Computed values

With SevenNet-0 (machine-learned potential), we obtain for Ru$_{3}$VB [No. 221] a polycrystalline P-wave velocity of 5.854 km s⁻¹, a polycrystalline shear wave velocity of 2.868 km s⁻¹ and a Debye temperature from elastic constants of 407.0 K.
Calculations on IrRuSc$_{2}$ [No. 123] with r2SCAN yield a polycrystalline P-wave velocity of 5.300 km s⁻¹, a polycrystalline shear wave velocity of 2.843 km s⁻¹ and a Debye temperature from elastic constants of 371.5 K.